Calculated properties

Crystal	Theory	Valence band offset Ev(Th₃Sb₄) − Ev(GaP) [eV]	Conduction band offset Ec(Th₃Sb₄) − Ec(GaP) [eV]
Th3P4-type Th₃Sb₄(110) grown on cubic gallium phosphide (110)	r²SCAN+rVV10 with HSE06 band edges	0.68	-1.40